hexagonal Ti2HfTe3 (space group P-62c) was studied in r2SCAN-L (remark: doubtful: it includes the strain energy of another functional's geometry), where its enthalpy of mixing ΔH_mix from the P-6m2 end members TiTe and HfTe equals 10.61 meV per atom.